gaseous Ta(NtBu)(NEtMe)3⁺, doublet, cation of: (tert-butylimido)tris(ethylmethylamido)tantalum (TBTEMT)
functional: ωB97X-D3(BJ)
Hirshfeld charge on the Ta atom: 0.69 e
Hirshfeld charge on the tert-butylimido ligand: -0.11 e
least positive Hirshfeld charge on one ethylmethylamido ligand: 0.01 e
most positive Hirshfeld charge on one ethylmethylamido ligand: 0.37 e
Hirshfeld spin population on the Ta atom: -0.07
Hirshfeld spin population on the tert-butylimido ligand: 0.27

gaseous TaF(OH), name: fluoro(hydroxo)tantalum
functional: ωB97X-D3(BJ)
remark: a ground state's spin is unsure
Hirshfeld charge on the Ta atom: 0.43 e
Hirshfeld charge on the F atom: -0.27 e
Hirshfeld charge on the hydroxo ligand: -0.16 e
Hirshfeld spin population on the Ta atom: 2.97
Hirshfeld spin population on the F atom: 0.01
Hirshfeld spin population on the hydroxo ligand: 0.02

gaseous Ta(NH2)⁺, quartet, cation of: amidotantalum
functional: ωB97X-D3(BJ)
remark: a ground state's spin is unsure
Hirshfeld charge on the Ta atom: 0.92 e
Hirshfeld charge on the amido ligand: 0.08 e
Hirshfeld spin population on the Ta atom: 2.97
Hirshfeld spin population on the amido ligand: 0.03

gaseous TaCl(NMe2)⁺, triplet, cation of: chloro(dimethylamido)tantalum
functional: ωB97X-D3(BJ)
remark: a ground state's spin is unsure
Hirshfeld charge on the Ta atom: 0.80 e
Hirshfeld charge on the Cl atom: -0.05 e
Hirshfeld charge on the dimethylamido ligand: 0.25 e
Hirshfeld spin population on the Ta atom: 1.90
Hirshfeld spin population on the Cl atom: 0.05
Hirshfeld spin population on the dimethylamido ligand: 0.05

gaseous TaH2Cl2⁺, singlet, cation of: dichlorodihydridotantalum
functional: ωB97X-D3(BJ)
Hirshfeld charge on the Ta atom: 0.91 e
Hirshfeld charge on each H atom: -0.05 e
Hirshfeld charge on each Cl atom: 0.09 e

gaseous TaCl4(OSiH3)⁺, doublet, cation of: tetrachloro(siloxo)tantalum
functional: ωB97X-D3(BJ)
Hirshfeld charge on the Ta atom: 0.75 e
least positive Hirshfeld charge on one Cl atom: -0.02 e
most positive Hirshfeld charge on one Cl atom: 0.09 e
Hirshfeld charge on the siloxo ligand: 0.11 e
Hirshfeld spin population on the Ta atom: 0.01
lowest Hirshfeld spin population on one Cl atom: 0.00

gaseous Ta(tBu)F4, name: (tert-butyl)tetrafluorotantalum
functional: ωB97X-D3(BJ)
Hirshfeld charge on the Ta atom: 0.89 e
Hirshfeld charge on the tert-butyl ligand: 0.01 e
least positive Hirshfeld charge on one F atom: -0.23 e
most positive Hirshfeld charge on one F atom: -0.22 e

gaseous TaMeCl2⁻, doublet, anion of: dichloro(methyl)tantalum
functional: ωB97X-D3(BJ)
remark: a ground state's spin is unsure
Hirshfeld charge on the Ta atom: -0.02 e
Hirshfeld charge on the methyl ligand: -0.32 e
least positive Hirshfeld charge on one Cl atom: -0.34 e
most positive Hirshfeld charge on one Cl atom: -0.32 e
Hirshfeld spin population on the Ta atom: 0.90
Hirshfeld spin population on the methyl ligand: 0.04

gaseous TaMeCl3, name: trichloro(methyl)tantalum
functional: ωB97X-D3(BJ)
Hirshfeld charge on the Ta atom: 0.57 e
Hirshfeld charge on the methyl ligand: -0.12 e
Hirshfeld charge on each Cl atom: -0.14 e
Hirshfeld spin population on the Ta atom: 0.80
Hirshfeld spin population on the methyl ligand: 0.04
Hirshfeld spin population on each Cl atom: 0.04

gaseous TaCpCl4⁺, doublet, cation of: tetrachloro(cyclopentadienyl)tantalum
functional: ωB97X-D3(BJ)
Hirshfeld charge on the Ta atom: 0.58 e
Hirshfeld charge on the cyclopentadienyl ligand: 0.42 e
least positive Hirshfeld charge on one Cl atom: -0.06 e
most positive Hirshfeld charge on one Cl atom: 0.06 e
Hirshfeld spin population on the Ta atom: 0.00
Hirshfeld spin population on the cyclopentadienyl ligand: 0.01

gaseous TaF5(PMe3), name: pentafluoro(trimethylphosphine)tantalum
functional: ωB97X-D3(BJ)
Hirshfeld charge on the Ta atom: 0.80 e
least positive Hirshfeld charge on one F atom: -0.24 e
most positive Hirshfeld charge on one F atom: -0.22 e
Hirshfeld charge on the trimethylphosphine ligand: 0.38 e